Simulation summary

Task: estimate the HSE06 hybrid DFT result for Zn on Ga's site in α-Ga2O3 (R-3c) (charge +1, 2 unpaired electrons).
Answer: distance between Zn and its 5th closest O neighbour 2.08 Å, k$_{stretch}$(Zn–O) for the 5th nearest O 2.6 eV/Å², distance between Zn and its 6th closest O neighbour 2.32 Å and k$_{stretch}$(Zn–O) for the 6th nearest O -1.0 eV/Å²